Simulation summary

When boron incorporated on the carbon sublattice (B_C) in CHfNW in No. 156 (1 in 9) is calculated with PBE, the substitutional energy is 1.00 eV.
We ran PBEsol on hafnium incorporated on the scandium sublattice (Hf_Sc) in MgZn2-type Os₂Sc (1 in 12) and found that its substitutional energy is -0.03 eV.
When B substituting for C in rock-salt TaC in Fm-3m (1 in 16) is calculated with PBE (remark: doubtful), the substitutional energy is 0.13 eV.
When bismuth incorporated on the tellurium sublattice (Bi_Te) (site 1 of 2) in a sheet of GeSb₂Se₂Te₂ (1 in 8) is calculated with SevenNet-0 (machine-learned potential) (remark: doubtful: it includes the strain energy of another functional's geometry), the substitutional energy is 0.62 eV.